Simulation summary

[optPBE-vdW] Sn₄Cu₅Au (P1), neutral native copper interstitial, 30 atoms per supercell: average DOS within approximately ±0.4 eV of the Fermi level = 0.323 states/eV per atom
[DFT (PBEsol)] L12 Pd₃Yb: average DOS within approximately ±0.4 eV of the Fermi level = 4.607 states/eV per atom, arithmetic mean of the Voigt and Reuss shear moduli = 49.79 GPa, Young's modulus (Voigt–Reuss–Hill average) = 133.5 GPa, elastic constant C11 = 176.7 GPa, elastic constant C12 = 120.8 GPa, elastic constant C44 = 73.29 GPa
[HISS] BiAg₅Te₆ (C2/m): average DOS within approximately ±0.4 eV of the Fermi level = 0.452 states/eV per atom
[BEEF-vdW] W₆NbCN₆ (P3m1), nitrogen-site arsenic (site 4 of 6), 16.7% As substitution: average DOS within approximately ±0.4 eV of the Fermi level = 0.420 states/eV per atom
[SG4] VNbTa₄N₆ (P-6), neutral vanadium on the tantalum site (site 3 of 3), 36 atoms per supercell: average DOS within approximately ±0.4 eV of the Fermi level = 0.217 states/eV per atom
[rev-vdW-DF2] ordered NbS₀.₅Se₀.₅Te (P3m1), neutral selenium vacancy, 24 atoms per supercell (remark: doubtful: the cells may differ in a second way, such as a distortion that only some of them made, so their differences needn't come from the stated change): average DOS within approximately ±0.4 eV of the Fermi level = 0.580 states/eV per atom
[DFT (PBEsol)] Ni₅PdPtFe (P4/mmm): average DOS within approximately ±0.4 eV of the Fermi level = 1.167 states/eV per atom, spin polarization around the Fermi energy = -43.20 %, largest on-site spin moment = 2.865 μB
[r2SCAN meta-GGA] In₄N₂PSb (Amm2), antimony-site tin, 1-in-4 replacement: average DOS within approximately ±0.4 eV of the Fermi level = 0.138 states/eV per atom